DFT results

Q: What does DFT (r2SCAN) give for Sc2GaN3 (I4/mmm) (+1% biaxial strain in the (001) plane)?
A: The strain energy is 2.424 meV atom⁻¹ and the average in-plane stress (tensile positive) is 3.493 GPa.

Q: What does hybrid DFT (HSE06) give for Ga4Ta4Sc3Hf (I4mm) (-4.5% [100] uniaxial strain)?
A: The density of states within about 0.4 eV of the Fermi energy is 0.509 states/eV per atom and the uniaxial tensile stress (negative in compression) is -14.16 GPa.

Task: estimate the PBEsol+D3 result for Zn5MgTe6 (Pmm2).
Answer: reciprocal of the direction-averaged inverse hole effective mass 0.209 m_e

Task: estimate the PET-OMAD-S (machine-learned potential) result for PbMgLi2Se3S (P1).
Answer: K0 31 GPa

Q: What does DFT-PBEsol give for Al3BN2As2 (P3m1)?
A: The minimum optical phonon frequency ω_min at the Γ point (imaginary modes negative) is 56.60 cm⁻¹.

Q: What does hybrid DFT (HSE06) give for Y3MgN (Pm-3m) ((001) in-plane biaxial strain of +3%)?
A: The volume is 24 Å^3/atom.

Q: What does SCAN+rVV10 give for SnAl2SrSi (I4mm)?
A: The volume is 23 Å^3/atom.

Q: What does HSE06+SOC give for RbOsF6 (R-3m)?
A: The calculated band-gap energy is 3.3 eV.